Simulation summary

1. amorphous HfO2 with 6.7 OH per nm², then modified (added HCl: 0.8 per nm²), recoil ejection of Cl from the surface, kick along the outward normal to the Cl atom, which has 1 Cl-Hf bond to the surface and lies 1.27 Å below the highest atom, 1.19 nm² cell at 0 K: PBEsol on r²SCAN geometries (remark: not checked against measurements; a learned potential made the glass) energy required to fully detach neutral Cl without re-optimisation of any atomic positions 5.79 eV